Computed values

Q: What does GGA-PBE give for Co4GeSi3 (space group R3, no. 146) (uniaxial strain ∥ [11-20]: +2%)?
A: The strain energy per atom is 3.480 meV per atom and the applied uniaxial stress (σ > 0 for tension) is 5.038 GPa.

Task: estimate the LDA result for AlBN2 (space group Pmc21, no. 26) (uniaxial strain ∥ [100]: +1%).
Answer: strain energy per atom 1.169 meV per atom and applied uniaxial stress (σ > 0 for tension) 4.734 GPa

Q: What does r²SCAN give for Mo3VTe8 (space group P-6m2, no. 187) (remark: doubtful: the gap is so narrow that the bands may be crossed or inverted)?
A: The theoretical band-gap energy is 0.14 eV.

Q: What does PBE+D3(BJ) give for ReWS2Se2 (space group P3m1, no. 156)?
A: The heat of formation is -0.49 eV/atom.